DFT results

Calculations on the gas-phase reaction Rh(Me-amd)(cod) → Rh(Me-amd) + cod (Me-amd: N,N'-dimethylacetamidinato, cod: 1,5-cyclooctadiene) with PBE0-D3(BJ) yield a shortest Rh-C distance to the leaving ligand in the reactant of 2.092 Å, a longest Rh-C distance to the leaving ligand in the reactant of 2.115 Å, a total Wiberg-Mayer bond order to the leaving ligand of 2.00, a Bader charge on the leaving ligand in the reactant of -0.16 e and an electronic dissociation energy to unrelaxed fragments of 481 kJ/mol.